Calculated properties

When the gas-phase reaction Si(CH3)3(OCH3) + Si(OH)2(OSiH3)2 → Si(CH3)3(OSi(OH)(OSiH3)2) + CH3OH (second reactant: a molecular model of a geminal silanol; surface modeled: silica) is calculated with transition-state theory with Eckart tunneling on ωB97M-V//ωB97X-D3(BJ) (remark: not checked against measurements), the log10 of the rate constant in cm³ molecule⁻¹ s⁻¹ (100 °C, high-pressure limit) is -30.1, the log10 of the rate constant in cm³ molecule⁻¹ s⁻¹ (200 °C, high-pressure limit) is -27.4, the log10 of the rate constant in cm³ molecule⁻¹ s⁻¹ (300 °C, high-pressure limit) is -25.6 and the log10 of the rate constant in cm³ molecule⁻¹ s⁻¹ (400 °C, high-pressure limit) is -24.3.